Calculated properties

| compound | symmetry | method | result |
|---|---|---|---|
| HgBeTe₂ | #26 | r2SCAN+rVV10 | rms displacement at 298 K (Hg, a) 0.158 Å; rms displacement at 298 K (Hg, b) 0.150 Å; rms displacement at 298 K (Hg, c) 0.142 Å; rms displacement at 298 K (Be, a) 0.127 Å; rms displacement at 298 K (Be, b) 0.124 Å; rms displacement at 298 K (Be, c) 0.118 Å |
| Gd2TiO5 | P21/c | DFT (r2SCAN) | rms displacement at 298 K (O, a) 0.096 Å; rms displacement at 298 K (O, b) 0.083 Å; rms displacement at 298 K (O, c) 0.096 Å |
| dravite (NaMg₃Al₆Si₆O₁₈(BO₃)₃(OH)₄) | - | DFT (r2SCAN) | rms displacement at 298 K (H, c) 0.097 Å; rms displacement at 298 K (H, perpendicular to c) 0.203 Å; rms displacement at 298 K (Si, c) 0.060 Å; rms displacement at 298 K (Si, perpendicular to c) 0.056 Å; rms displacement at 298 K (B, c) 0.074 Å; rms displacement at 298 K (B, perpendicular to c) 0.060 Å |
| KNaZnP₂O₇ | #14 | DFT (r2SCAN) | rms displacement at 298 K (Zn, a) 0.097 Å; rms displacement at 298 K (Zn, b) 0.102 Å; rms displacement at 298 K (Zn, c) 0.111 Å; rms displacement at 298 K (P, a) 0.089 Å; rms displacement at 298 K (P, b) 0.102 Å; rms displacement at 298 K (P, c) 0.108 Å |